Simulation summary

amorphous Ga2O3, O atom (neighbours Ga at 1.81 Å (which has 4 O), Ga at 1.87 Å (5 O), Ga at 2.01 Å (5 O); 2.74 Å from the defect) at an O vacancy with one H 2.1 Å away (charge 0; as H on metal; the missing O was bonded to 2 Ga; the metals nearest to the vacant site are Ga at 1.2 Å, Ga at 2.2 Å, Ga at 3.2 Å, Ga at 3.5 Å and Ga at 3.5 Å) by HSE06 on r2SCAN geometries (remark: not checked against measurements; a learned potential made the glass; this form is never the stable one in HSE06) → isotropic hyperfine interaction constant of the ¹⁷O nucleus -30.2 MHz, oxygen-17 principal hyperfine parameter A of smallest magnitude -24.5 MHz, principal ¹⁷O HFCC (middle in magnitude) -25.0 MHz, largest-magnitude principal value of the ¹⁷O hyperfine tensor -41.1 MHz